HSE06-D3(BJ)//r2SCAN+rVV10 predicts that the reaction Ru(tmm)(CO)3 → Ru(tmm)(CO)2* + CO (Ru(tmm)(CO)3 = tricarbonyl(trimethylenemethane)ruthenium) at a full inhibitor layer of (dimethylamino)trimethylsilane (bound by SiMe3(NMe2) + H* → SiC3H9* + C2H7N; 2.7 per nm²) on amorphous Al2O3 with 7.2 OH per nm² (1.11 nm² cell) (remark: not checked against measurements; one patch of a glass that a learned potential made; the slab has a lower form) has a reaction energy (from the separated reactants to the separated products) of 2.07 eV.
detailed balance with unit sticking on rev-vdW-DF2 predicts that C₂H₄/Mo(111) (remark: this method missed its lab check on binding energies) has a log10 of the desorption rate constant in s⁻¹ (200 °C) of 0.1, a log10 of the desorption rate constant in s⁻¹ (300 °C) of 2.9 and a log10 of the desorption rate constant in s⁻¹ (400 °C) of 4.9.
HSE06 on r2SCAN+rVV10 geometries predicts that gadolinium-doped ZrO₂ in the polar Pca2_1 phase, Gd on 6.25% of cation sites with compensating V_O on 1.56% of O sites ((111) film at +2% biaxial strain, one quasi-random Zr30Gd2O63 cell, lowest unconstrained path found for polarization reversal in 32 formula units) (remark: 4f levels left out) has a calculated band gap (at the transition state) of 5.3 eV.
r2SCAN+rVV10 predicts that wurtzite Al₀.₆₇Sc₀.₃₃N doped with 8.33% B on the cation sites ((0001) film at +3% biaxial strain, one quasi-random Al28Sc16B4N48 cell, single domain) (remark: functionals disagree widely) has a clamped-ion piezoelectric constant e33 of -0.22 C/m² and an internal-strain part of the piezoelectric constant e33 of 3.64 C/m².
r2SCAN+rVV10 predicts that the reaction Co* + TiCl4(g) → [1 Ti in Co's place, with 2 Cl adsorbed]* + CoCl2(g) at a top Co atom (originally bonded to 5 O) on pristine CoO(100) surface (1.42 nm² cell) (remark: not checked against measurements; a structure isn't fully relaxed) has a reaction energy of the conversion of -1.12 eV.
r2SCAN-D4//ωB97X-D3(BJ) predicts that the gas-phase dissociation CF2=C=CF2 → C3F3 + F (parent molecule: tetrafluoroallene) (remark: not checked against measurements) has a bond dissociation energy at 0 K of 4.94 eV.
DFT-r2SCAN predicts that an O atom (bonded to 1 In, 2 Ga and 1 Zn; 3.12 Å from the defect) at an O vacancy holding one H (charge +1; as H on metal; the missing O was bonded to 1 In, 1 Ga and 2 Zn; nearest metals Zn at 1.7 Å, Zn at 1.9 Å, Ga at 2.2 Å, In at 2.5 Å and Zn at 3.1 Å) in low-density amorphous structure of InGaZnO₄ at 4.75 grams per cubic centimetre (remark: not checked against measurements; a learned potential made the glass; without the cell's charged background, about 0.2 eV higher per unit of positive charge; with the core hole its sign may differ) has an initial-state O 1s binding-energy shift (relative to its element's mean in the defect-free film) of 0.38 eV and an initial-state O 1s binding-energy shift (relative to the same atom without the defect) of 0.08 eV.
rev-vdW-DF2 gives substitutional Ni at the Si site 2.1 Å below the Sc-terminated ScSi(010) surface (axes c < a < b) a height of Ni above the clean surface's top atoms of -1.88 Å, a displacement of Ni from the lattice site of 0.19 Å, a distance from Ni to the nearest Si of 2.34 Å, a distance from Ni to the nearest Sc of 2.69 Å, a Bader charge of Ni of -1.57 e and a largest displacement of a host atom of 0.11 Å.